{"formula": "rhombohedral Cs₃Al₂F₉", "sg": "R3m", "xc": "r²SCAN", "heat of formation [eV/atom]": -3.57}